At the PET-MAD, on structures that it relaxed and DFT didn't level, the (111) surface of monoclinic VTiLa$_2$O$_6$ [P2$_1$/c] (remark: on (111), next to V) shows a CH$_4$ dissociation barrier starting from the gas-phase molecule, with energies and relaxed structures from a machine-learned interatomic potential of 0.34 eV, an activation energy for CH$_4$* dissociation (ML potential energies and geometries) of 0.87 eV and an E$_{TS}$ for CH$_4$ dissociation (relaxed and evaluated with an ML potential) of 0.34 eV.

At the PET-MAD, on structures that it relaxed and DFT didn't level, the (110) surface of tetragonal RuRe$_3$Ti$_5$ [I4mm] (remark: on (110), with the saddle 0.06 eV below the gas) shows a CH$_4$ dissociation barrier starting from the gas-phase molecule, with energies and relaxed structures from a machine-learned interatomic potential of 0.00 eV.

According to PET-MAD, on structures that it relaxed and DFT didn't, the (0001) surface of hexagonal ZrLa$_{23}$ [P6$_3$/mcm] (remark: on the La11Zr side of (0001), next to La and Zr) has a CH$_4$ dissociation barrier starting from the gas-phase molecule, with energies and relaxed structures from a machine-learned interatomic potential of 0.64 eV, an E$_{TS}$ for CH$_4$ dissociation (relaxed and evaluated with an ML potential) of 0.64 eV and an E$_{ads}$(dissociated CH$_4$, adjacent fragments, MLIP//MLIP) of -0.92 eV.

According to PET-MAD, on structures that it relaxed and DFT didn't, the (0001) surface of trigonal Cu$_6$Pt$_9$Co$_{31}$Ge$_2$ [P3m1] (remark: on the first side of (0001), next to Cu) has a CH$_4$ dissociation barrier starting from the gas-phase molecule, with energies and relaxed structures from a machine-learned interatomic potential of 1.39 eV, an activation energy for CH$_4$* dissociation (ML potential energies and geometries) of 1.54 eV, an E$_{TS}$ for CH$_4$ dissociation (relaxed and evaluated with an ML potential) of 1.39 eV and an E$_{ads}$(dissociated CH$_4$, adjacent fragments, MLIP//MLIP) of 0.63 eV.

According to PET-MAD, on structures that it relaxed and DFT didn't, the (101) surface of monoclinic ordered RuAs$_{0.5}$P$_{0.5}$ [P2$_1$/m] (remark: on (101), next to Ru) has a CH$_4$ dissociation barrier starting from the gas-phase molecule, with energies and relaxed structures from a machine-learned interatomic potential of 1.18 eV, an activation energy for CH$_4$* dissociation (ML potential energies and geometries) of 1.38 eV, an E$_{TS}$ for CH$_4$ dissociation (relaxed and evaluated with an ML potential) of 1.18 eV and an E$_{ads}$(dissociated CH$_4$, adjacent fragments, MLIP//MLIP) of 0.83 eV.